Simulation summary

Crystal & Symmetry & Case & Theory & Remark & Result \\
\hline
a-In-Zn-O (cation ratio In:Zn = 2:1) & - & Zn atom (bonded to 4 O; 4.00 Å from the defect) at an O vacancy (charge +2; the missing O was bonded to 3 In and 1 Zn; nearest metals Zn at 1.9 Å, In at 2.3 Å, In at 2.6 Å, In at 2.7 Å and In at 3.2 Å) & r2SCAN meta-GGA & not checked against measurements; a learned potential made the glass; without the cell's charged background, about 0.2 eV higher per unit of positive charge; with the core hole its sign may differ & Zn 1s BE shift (initial state only) vs. mean Zn BE of the defect-free film 0.34 eV; initial-state Zn 1s core-level binding energy shift relative to the same atom in the defect-free structure 0.54 eV \\
dissociation of adsorbed HCHO into HCO* and H* on Si-terminated CoSi2(111) & - & - & optB88-vdW//rev-vdW-DF2 & not checked against measurements & energy change of the surface reaction, each species adsorbed on its own 0.07 eV \\
HfZrO4 & Pc & W on Hf's site, net spin 2 μB at charge -2 and 1 μB at charge -3 & DD-r2SCAN & one charge is never the lowest (negative U); the host also self-traps holes; such values missed their lab check & 0 K emission peak width (FWHM) for capture of a VBM hole by the -3 charge state 0.41 eV \\
bare Co(0001) & - & C atom (in CO; bonded to O, and to 3 Co of the surface) of reacted Mo(CO)6 (split into C5MoO5 (on Co) and CO (on Co)), coverage 1.19 per nm² & r2SCAN on r2SCAN+rVV10 geometries & other products may be lower & initial-state Bader charge of C (no core hole) 0.60 e; Bader charge on C in the core-hole state, including the charge of the hole -0.07 e; local spin moment ms(C) in the ground state -0.04 μB; C local spin moment in the core-ionized state -0.13 μB; core-hole-induced increase in the adsorbate's Bader electron count (overestimates CT) 1.13 \\
gaseous ClF4 & - & name: chlorine tetrafluoride & binary-encounter-Bethe (BEB) theory on Hartree-Fock orbitals with an ωB97M-V threshold & not checked against measurements & electron-impact ionization rate constant (Maxwellian EEDF, Te = 2 eV) 1.1e-17 m³/s; electron-impact ionization rate constant (Maxwellian EEDF, Te = 3 eV) 1.8e-16 m³/s; electron-impact ionization rate constant (Maxwellian EEDF, Te = 5 eV) 2.3e-15 m³/s; electron-impact ionization rate constant (Maxwellian EEDF, Te = 10 eV) 2.2e-14 m³/s \\
the gas-phase reaction Ru(EtCp)(dmpd) + H2O → Ru(EtCp)(OH) + Hdmpd & - & dmpd: 2,4-dimethylpentadienyl & CCSD(T)//PBE0-D3(BJ) & not checked against measurements; the saddle lies below the separated products; the barrier from the reactants' complex may be much higher & one-step activation enthalpy at 298 K relative to the separated reactants 99.8 kJ mol⁻¹ \\
uncovered monoclinic ZrO2(-111) & - & reaction Hf(NEtMe)4 → Hf(NEtMe)3* + NEtMe* (dissociative adsorption), 1.33 nm² surface cell & ωB97M-V//r2SCAN+rVV10 & r2SCAN+rVV10 missed its lab check on barriers; a lower path may exist; crowded by its periodic images & transition state energy with respect to the isolated reactants -2.89 eV; barrier for the reverse reaction 0.34 eV \\
reaction Sc(CH3NCH2)(N(CH3)2)* → Sc(N(CH3)2)* + CH3NCH2* on Al/Sc-terminated Al3Sc(111) & - & - & r2SCAN+rVV10//rev-vdW-DF2 & this method puts whole depositions too far uphill & energy change of the surface reaction, each species adsorbed on its own 0.15 eV \\